Simulation summary

PBEsol+SOC gives Fe substituting for Ni in Sr2NiSi3 [Pmm2] (1 in 4) a density of states within about 0.4 eV of the Fermi level of 0.478 states/eV per atom, a net spin moment of the cell of 2.053 μB, a largest spin moment on one atom of 2.077 μB and a largest orbital moment on one atom, in size of 0.102 μB.
r2SCAN gives Ca4Sb2N [I4/mmm] a lattice constant a of 4.780 Å, a lattice constant c of 15.99 Å, a density of 3.797 g/cm³, a mean distance to the nearest neighbour of 2.665 Å and a shortest distance between two atoms of 2.390 Å.
MACE-MPA-0 (machine-learned potential) gives ordered Sr0.5Ca0.5PtSi0.5Ge2.5 [Amm2] a volume of 20 Å³ per atom.
v2-sregTM predicts that the (001) surface plane of V2MoO6 [P42/mnm] (t_film = 8.2 Å) has a density of states within about 0.2 eV of the Fermi level of 0.558 states/eV per atom.